Computed values

PBEsol on HSE06 geometries run on B1 MgO, C_O, charge -1, spin 1/2, about D3d symmetry, nucleus: Mg with 5 O at 2.10 to 2.17 Å and 1 C at 2.11 Å, 2.11 Å from the atom with the most spin, mean of 6 alike (remark: the isotropic part lacks core polarization) finished: isotropic part of the ²⁵Mg hyperfine tensor = -7.06 MHz, anisotropic ²⁵Mg hyperfine coupling constant b (A∥ = a + 2b) = -1.25 MHz